Simulation summary

Q: What does PBEsol give for Ti4FeS8 (F-43m, No. 216)?
A: The net magnetic moment μ is 0.2 μ_B/atom.

Q: What does PBEsol give for W2MoV3Si3 (I4mm, No. 107)?
A: The mean density of states in a window of roughly ±0.2 eV centred on E_F is 0.695 states/eV per atom.

Task: estimate the r2SCAN+D3(BJ) result for In4Ga4SSe7 (P3m1, No. 156).
Answer: directionally averaged hole effective mass (harmonic mean) 0.440 mₑ

Q: What does PBEsol give for SnSi6C3 (Cm, No. 8) (under +1.8% shear between [100] and [010])?
A: The mean density of states in a window of roughly ±0.2 eV centred on E_F is 0.215 states/eV per atom, the strain-induced change in total energy is 0.646 meV per atom and the shear component of the stress tensor is 0.879 GPa.

Task: estimate the MACE-MPA-0+D3(BJ) (machine-learned potential) result for zinc-blende GaSb (F-43m, No. 216) (+2.4% (110) biaxial strain, out-of-plane dimension fixed).
Answer: lowest ω_opt(Γ) (< 0 if imaginary) 194.9 cm⁻¹

Task: estimate the revPBE+D3(BJ) result for zinc-blende InAs (F-43m) (-3% biaxial strain in the (001) plane, other dimensions held) (remark: doubtful: the smearing may have much effect on the result).
Answer: lowest ω_opt(Γ) (< 0 if imaginary) 233.7 cm⁻¹

Task: estimate the PBE result for InGaAlN3 (Cm, No. 8).
Answer: d_min(Al–first shell) 1.860 Å and first-shell Al bond distance (max.) 1.966 Å

Task: estimate the PBE result for a 2D form of Pb2SSe.
Answer: lowest ω_opt(Γ) (< 0 if imaginary) 26.25 cm⁻¹

Q: What does PBE give for Ti6ZnSn (P-6m2, No. 187) ((11-20)-plane biaxial strain: -0.5%)?
A: The calculated VBM–CBM gap is 0.0 eV.

Q: What does PBE give for CdZn4Te5 (I-4m2, No. 119)?
A: The density is 5.455 g/cm3, the average nearest-neighbor distance is 2.699 Å, the cell length a is 4.431 Å, the cell parameter along the c axis is 31.38 Å and the mean bond length between the Te site and its 4 nearest neighbours is 2.716 Å.

Q: What does r2SCAN give for Mo3WSi8 (Immm, No. 71)?
A: The first-shell Si bond distance (max.) is 2.633 Å.

Task: estimate the PBE result for cubic PbVO3 (spins antiparallel between neighbouring (111) planes).
Answer: mean density of states in a window of roughly ±0.4 eV centred on E_F 0.389 states/eV per atom and largest atomic spin magnetic moment 0.000 μB

Q: What does MACE-MPA-0 (machine-learned potential) give for LiBTe2 (R3m, No. 160)?
A: The formation energy is 0.0 eV per atom.

Task: estimate the r2SCAN+rVV10 result for CdCl2-type NiCl2 (R-3m) (+2% biaxial strain in the (0001) plane).
Answer: net magnetic moment μ 0.7 μ_B/atom

Task: estimate the LDA result for InAl2As3 (I-4m2) (remark: without LO-TO splitting).
Answer: highest optical phonon frequency at Γ 372 cm⁻¹

Task: estimate the PET-OMat-S+D3(BJ) (machine-learned potential) result for Ga4Se3S (R3m, No. 160) ((0001)-plane biaxial strain: -1.6%).
Answer: strain-induced change in total energy 4.771 meV per atom and avg. in-plane stress (+ = tension) -2.106 GPa

Q: What does r2SCAN give for ScInN2 (P3m1, No. 156) (-3% (0001) biaxial strain, out-of-plane dimension fixed) (remark: without LO-TO splitting)?
A: The highest optical phonon frequency at Γ is 621 cm⁻¹.

Task: estimate the PBEsol result for W3MoO12 (P4mm, No. 99) (remark: doubtful).
Answer: average electron effective mass 0.23 mₑ

Task: estimate the PBE0 result for MnS (R-3m, No. 166).
Answer: largest atomic spin magnetic moment 4.386 μB
In experiments on MnS (α, Fm-3m), the ordered moment is 5 μB (for Mn, low temperature, neutron diffraction).

Q: What does rSCAN give for ScTiN2 (P4/mmm, No. 123) (under an applied pressure of 15 GPa)?
A: The calculated VBM–CBM gap is 0.0 eV.

Task: estimate the PBE0 result for Y2Si3N4O3 (P-421m).
Answer: calculated E_g (direct) 5.498 eV

Task: estimate the r2SCAN result for Ba3CrMn2O9 (R3m, No. 160).
Answer: net magnetic moment μ 0.1 μ_B/atom

Q: What does SCAN give for trigonal Li2ZrF6 ((0001)-plane biaxial strain: +0.5%)?
A: The strain-induced change in total energy is -0.101 meV per atom and the avg. in-plane stress (+ = tension) is 0.484 GPa.

Q: What does PBE+U give for Ni3As2O8 (Cmce)?
A: The formation energy is -1.5 eV per atom.
In experiments on Ni3As2O8 (phase not stated), the formation enthalpy is -1849.3 kJ/mol, or -1.4744 eV/atom (298.15 K).